## (112̄0) ordered LaPtSb₀.₅P₀.₅ surface (space group P3m1, #156), slab thickness = 4.4 Å
HSE06 results
theoretical band gap: 0.70 eV

## BaPdCuGa (space group R3m), (11-20) surface, 4.4 Å film
WC results
theoretical band gap: 0.00 eV

## (110) Li₈Pb₃ surface (space group C2/m, #12), slab thickness = 4.0 Å
HSE06 results
theoretical band gap: 0.00 eV

## ordered Cs₀.₅Rb₁.₅PtBi₂ (space group Amm2, #38)
PBE0 results
theoretical band gap: 1.48 eV

## YNi₄GaAl₂ (space group R3̄m, #166)
HISS results
theoretical band gap: 0.00 eV

## (101̄0) Rh₂Ga₂Ge surface (space group P3̄m1, #164), slab thickness = 10.7 Å
HSE06 results
theoretical band gap: 0.00 eV

## BSiGeAs (space group P4̄, #81)
HSE06 results
theoretical band gap: 0.59 eV

## Y₆In₂N (space group Fm3̄m, #225)
HSE06 results
theoretical band gap: 0.00 eV

## ScZr2Zn5 (space group I4/mmm), (100) surface, 6.6 Å film
HSE06 results
theoretical band gap: 0.00 eV

## (101̄0) Ag₂CrO₂ surface (space group P3̄m1, #164), slab thickness = 5.0 Å
PBEsol+DMFT results
theoretical band gap: 0.00 eV

## Nb₂V₂B₃ (space group C2/m, #12)
PBEsol+DMFT results
theoretical band gap: 0.00 eV

## YZrZn₆ (space group P6̄m2, #187)
PBEsol results
theoretical band gap: 0.00 eV

## LiLaNiSn (space group F4̄3m, #216)
PBEsol results
theoretical band gap: 0.48 eV

## (100) NaAgF₂ surface (space group C2/m, #12), slab thickness = 13.6 Å
HSE06 results
theoretical band gap: 3.62 eV

## (110) BaMgH₄ surface (space group Cmcm, #63), slab thickness = 3.9 Å
PBEsol results
theoretical band gap: 2.76 eV

## K₂PbSn₂Se₄ (space group C2/m, #12)
B3PW91 results
theoretical band gap: 1.54 eV

## ordered CdSe₀.₂₅Te₀.₇₅ (space group Cm, #8)
r2SCAN results
theoretical band gap: 0.78 eV

## (110) Ir₃Ga₂Al surface (space group P4/mmm, #123), slab thickness = 8.5 Å
HSE06 results
theoretical band gap: 0.00 eV

## InAlGaP3 (space group Cm)
HSE06 results
theoretical band gap: 1.21 eV

## AlSiCN (space group P3m1, #156)
HSEsol results
theoretical band gap: 4.32 eV

## (112̄0) B₂PSb surface (space group R3m, #160), slab thickness = 3.5 Å
sX-LDA results
theoretical band gap: 1.66 eV

## (110) TiFeIrGa surface (space group F4̄3m, #216), slab thickness = 4.2 Å
PBEsol results
theoretical band gap: 0.00 eV

## (100) HfGe₂BiO₈ surface (space group I4̄m2, #119), slab thickness = 10.2 Å
r2SCAN results
theoretical band gap: 0.00 eV

## (110) RhCoZnAl surface (space group F4̄3m, #216), slab thickness = 8.2 Å
HSE06 results
theoretical band gap: 0.00 eV